First-principles data

a 4-atom Sn cluster on α-cristobalite SiO2(101) with 4.9 single silanols per nm², lowest form found, unreacted with the surface | r2SCAN+rVV10 (remark: this method missed its lab check; may include a change of the surface itself) | binding energy of one atom to the rest of the adsorbed cluster, relative to an isolated adatom (positive if bound): 3.08 eV
6-atom Rh cluster on TiN(111) terminated by a complete NH layer at the positions of the next N layer, most stable configuration found, no reaction with the surface | DFT-PBEsol (remark: the same calculation in r2SCAN+rVV10 missed its lab check; rests on an intact structure that is metastable against reacting with the surface; the program warned about an electronic state; an idealized termination) | binding energy of one atom to the rest of the adsorbed cluster, relative to an isolated adatom (positive if bound): 1.32 eV
Mg_4 cluster on monolayer WSe2, most stable configuration found, no reaction with the surface | rev-vdW-DF2 (remark: the same calculation in r2SCAN+rVV10 missed its lab check; the program warned about an electronic state) | binding energy of one atom to the rest of the adsorbed cluster, relative to an isolated adatom (positive if bound): 0.30 eV
supported Mo_6 cluster on θ-TaN(0001) terminated by a complete NH layer at the next N positions, most stable configuration found, no reaction with the surface | DFT-PBEsol (remark: the same calculation in r2SCAN+rVV10 missed its lab check; a much lower form may have been missed; a larger cell may hold a lower, longer shape; rests on an intact structure that is metastable against reacting with the surface; an idealized termination) | binding energy of one atom to the rest of the adsorbed cluster, relative to an isolated adatom (positive if bound): 1.84 eV
a 5-atom Pd cluster on hydroxylated α-Al2O3(0001), with 15.3 bridging OH per nm², lowest form found, unreacted with the surface | r2SCAN+rVV10 (remark: this method missed its lab check; may include a change of the surface itself) | binding energy of one atom to the rest of the adsorbed cluster, relative to an isolated adatom (positive if bound): 1.43 eV
Pd_5 cluster adsorbed on Ru(0001), most stable configuration found, no reaction with the surface | RPBE (remark: the same calculation in r2SCAN+rVV10 missed its lab check; a larger cell may hold a lower, longer shape) | binding energy of one atom to the rest of the adsorbed cluster, relative to an isolated adatom (positive if bound): 0.33 eV
6-atom Ag nanocluster on ML h-BN, most stable configuration found, no reaction with the surface | r2SCAN+rVV10 (remark: this method missed its lab check; the program warned about an electronic state) | binding energy of one atom to the rest of the adsorbed cluster, relative to an isolated adatom (positive if bound): 2.34 eV
Al_6 cluster on the bare buckled-dimer Ge(100) surface in its p(2×2) cell, most stable configuration found, no reaction with the surface | r2SCAN+rVV10 (remark: this method missed its lab check; may include a change of the surface itself; a larger cell may hold a lower, longer shape; rests on an intact structure that is metastable against reacting with the surface; the flat form isn't level) | binding energy of one atom to the rest of the adsorbed cluster, relative to an isolated adatom (positive if bound): 0.04 eV